Formula, Space group, Theory, Shear modulus of elasticity [GPa], Modulus of elasticity in tension [GPa], Poisson coefficient, Mass density [g/cm^3], Bulk modulus of elasticity [GPa], Universal anisotropy index A^U
Au8Zn, "Immm, orthorhombic", r2SCAN meta-GGA, 14.8, 43.1, 0.45, 17.6, 151, 1.2